First-principles data

1. gaseous Ni(CO)3(SMe2), name: tricarbonyl(dimethyl sulfide)nickel: binary-encounter-Bethe (BEB) theory on Hartree-Fock orbitals with an ωB97M-V threshold (remark: not checked against measurements; its ionization threshold is unsure; Hartree-Fock's electronic state may differ from DFT's) maximum total ionisation cross section by electron impact 19.0 Å², E(σ_max) for electron-impact ionization 96 eV
2. gaseous GaMe3(SMe2), name: (dimethyl sulfide)trimethylgallium: binary-encounter-Bethe (BEB) theory on Hartree-Fock orbitals with an ωB97M-V threshold (remark: not checked against measurements) maximum total ionisation cross section by electron impact 21.7 Å², E(σ_max) for electron-impact ionization 72 eV
3. gaseous GaCpMe, name: (cyclopentadienyl)(methyl)gallium: binary-encounter-Bethe (BEB) theory on Hartree-Fock orbitals with an ωB97M-V threshold (remark: not checked against measurements) maximum total ionisation cross section by electron impact 17.3 Å², E(σ_max) for electron-impact ionization 71 eV
4. gaseous GaMe2(nPr), name: dimethyl(propyl)gallium: binary-encounter-Bethe (BEB) theory on Hartree-Fock orbitals with an ωB97M-V threshold (remark: not checked against measurements) maximum total ionisation cross section by electron impact 17.3 Å², E(σ_max) for electron-impact ionization 74 eV
5. gaseous Te(OH)(OiPr), name: hydroxo(isopropoxo)tellurium: binary-encounter-Bethe (BEB) theory on Hartree-Fock orbitals with an ωB97M-V threshold (remark: not checked against measurements) maximum total ionisation cross section by electron impact 15.5 Å², E(σ_max) for electron-impact ionization 76 eV
6. gaseous POI2, name: diiodooxophosphorus: binary-encounter-Bethe (BEB) theory on Hartree-Fock orbitals with an ωB97M-V threshold (remark: not checked against measurements) maximum total ionisation cross section by electron impact 13.6 Å², E(σ_max) for electron-impact ionization 63 eV
7. gaseous GaHI2, name: hydridodiiodogallium: binary-encounter-Bethe (BEB) theory on Hartree-Fock orbitals with an ωB97M-V threshold (remark: not checked against measurements) maximum total ionisation cross section by electron impact 13.5 Å², E(σ_max) for electron-impact ionization 56 eV
8. gaseous InH3(OMe2), name: (dimethyl ether)trihydridoindium: binary-encounter-Bethe (BEB) theory on Hartree-Fock orbitals with an ωB97M-V threshold (remark: not checked against measurements) maximum total ionisation cross section by electron impact 12.4 Å², E(σ_max) for electron-impact ionization 77 eV
9. gaseous Ta(NEtMe), name: (ethylmethylamido)tantalum: binary-encounter-Bethe (BEB) theory on Hartree-Fock orbitals with an ωB97M-V threshold (remark: not checked against measurements; its ionization threshold is unsure; Hartree-Fock's electronic state may differ from DFT's) maximum total ionisation cross section by electron impact 16.6 Å², E(σ_max) for electron-impact ionization 66 eV
10. gaseous SiF2(OEt), name: ethoxodifluorosilicon: binary-encounter-Bethe (BEB) theory on Hartree-Fock orbitals with an ωB97M-V threshold (remark: not checked against measurements) maximum total ionisation cross section by electron impact 10.4 Å², E(σ_max) for electron-impact ionization 93 eV
11. gaseous GaCl2, name: gallium dichloride: binary-encounter-Bethe (BEB) theory on Hartree-Fock orbitals with an ωB97M-V threshold maximum total ionisation cross section by electron impact 9.04 Å²
12. gaseous Ta(NEtMe)2, name: bis(ethylmethylamido)tantalum: binary-encounter-Bethe (BEB) theory on Hartree-Fock orbitals with an ωB97M-V threshold (remark: not checked against measurements; Hartree-Fock's electronic state may differ from DFT's) maximum total ionisation cross section by electron impact 26.4 Å², E(σ_max) for electron-impact ionization 72 eV